Computed values

With DFT-r2SCAN, we obtain for an O atom (bonded to 2 In and 1 Zn; 3.14 Å from the defect) at an O vacancy holding one H (charge +1; as H on metal; the missing O was bonded to 3 Ga; nearest metals Ga at 1.6 Å, Ga at 2.1 Å, Ga at 2.7 Å, Ga at 2.8 Å and In at 3.3 Å) in amorphous InGaZnO4 (cooled at 3 K/ps) (remark: not checked against measurements; a learned potential made the glass; includes a lasting rearrangement of the glass; without the cell's charged background, about 0.2 eV higher per unit of positive charge; with the core hole its sign may differ) an O 1s binding energy shift in the initial-state approximation, relative to the O mean in the pristine film of -0.23 eV and a defect-induced initial-state shift in the O 1s binding energy of the same atom of -0.36 eV.